At the PBEsol level, vacancy-ordered double perovskite Rb2SeBr6 (-2.4% strain applied along the [111] axis) (remark: doubtful) shows a hole mass (harmonic mean over directions) of 1.039 m_e.
According to r2SCAN, Al2 Ca1 O6 Si1 (Cc, No. 9) (remark: doubtful) has a hole mass (harmonic mean over directions) of 9.267 m_e.
According to r2SCAN+D3(BJ), C4 Cl3 Co1 Ge1 O4 (R3, No. 146) (at a pressure of 1.5 GPa) (remark: doubtful) has a hole mass (harmonic mean over directions) of 7.207 m_e.
At the PBEsol level, Al2 Lu1 O6 Y1 (P-3m1, No. 164) (+1% strain applied along the [1-100] axis) shows a hole mass (harmonic mean over directions) of 1.211 m_e, an energy relative to the unstrained cell of 0.589 meV/atom and a uniaxial stress, positive in tension of 1.794 GPa.
At the LDA level, Pb5 Sn2 Te7 (Immm, No. 71) (remark: doubtful) shows a hole mass (harmonic mean over directions) of 0.081 m_e.
According to r2SCAN, ordered Hg0.5Zn0.5O (R-3m, No. 166) (-1.6% isotropic strain within the (10-10) plane) (remark: doubtful: a label or description may not fit the structure that was computed) has a hole mass (harmonic mean over directions) of 1.145 m_e, an energy relative to the unstrained cell of 3.298 meV/atom and a mean in-plane stress, positive in tension of -2.677 GPa.
According to PBEsol, ordered In0.375Ga0.625P0.625As0.375 (Pmm2, No. 25) has a hole mass (harmonic mean over directions) of 0.130 m_e and a median energy of the optical transitions of 3.919 eV.
At the SCAN+rVV10 level, cubic AlN (F-43m, No. 216) (at a pressure of 6 GPa) (remark: doubtful) shows a hole mass (harmonic mean over directions) of 0.698 m_e.
According to LDA, Ag2 Mg1 Se4 Zr1 (I-4, No. 82) (+2.4% isotropic strain within the (001) plane) has a hole mass (harmonic mean over directions) of 1.014 m_e.
According to LDA, As1 K1 Sn1 (P63mc, No. 186) (+2% equibiaxial strain in (10-10), other strain components zero) has a hole mass (harmonic mean over directions) of 0.282 m_e, an energy relative to the unstrained cell of 5.063 meV/atom and a mean in-plane stress, positive in tension of 1.314 GPa.
According to rSCAN, KHgN3O6 (R3) (remark: doubtful) has a hole mass (harmonic mean over directions) of 1.360 m_e.
According to r2SCAN, α-SrSiO3 (C2/c, No. 15) (uniaxial ε_[010] = +2.4%, ε⊥ = 0) (remark: doubtful) has a hole mass (harmonic mean over directions) of 4.711 m_e.